diamond cubic silicon, Ge on a lattice site next to S on a lattice site (GeSi–SSi), charge +1, spin 1/2, about C3v symmetry, nucleus: S with 3 Si at 2.34 Å, part of the defect, 2.87 Å from the atom with the most spin by DD-PBE0 on HSE06 geometries (remark: the isotropic part lacks core polarization) → ³³S Fermi contact hyperfine coupling 198 MHz, b(³³S) [A∥ = a + 2b] 0.30 MHz
wurtzite aluminum nitride, S incorporated on the N sublattice next to S incorporated on the N sublattice (SN–SN), charge -1, spin 1/2, about Cs symmetry, nucleus: S with 4 Al at 2.21 to 2.25 Å, part of the defect, 2.25 Å from the atom with the most spin by HSE06 (remark: the isotropic part lacks core polarization) → ³³S Fermi contact hyperfine coupling 0.34 MHz, b(³³S) [A∥ = a + 2b] 0.03 MHz
monoclinic HfO2 in P21/c, S on O's site next to Y on Hf's site, charge 0, spin 1/2, on the O site with 3 Hf at a mean 2.08 Å, about C1 symmetry, nucleus: S with 2 O at 2.35 to 2.56 Å, 3 Hf at 2.44 to 2.76 Å and 1 Y at 2.90 Å, part of the defect and with the most spin by HSE06 (remark: this charge is never the stable one; the isotropic part lacks core polarization) → ³³S Fermi contact hyperfine coupling 30.0 MHz, b(³³S) [A∥ = a + 2b] 60.0 MHz